{"compound": "h-BN", "space_group": "P6_3/mmc, hexagonal", "system": "boron-site beryllium next to a boron monovacancy, at the measured lattice, charge -1, spin 1/2, about C1 symmetry, nucleus: B with 3 N at 1.39 to 1.45 Å, 1.39 Å from the atom with the most spin", "method": "PBEsol on HSE06 geometries", "¹¹B Fermi contact term A_iso [MHz]": -8.84, "¹¹B anisotropic hyperfine constant b (A∥ = a + 2b) [MHz]": 6.19, "¹¹B nuclear quadrupole coupling eQV_zz/h [MHz]": 3.31, "site spin magnetisation (Voronoi-cell integration) [electrons]": 0.010}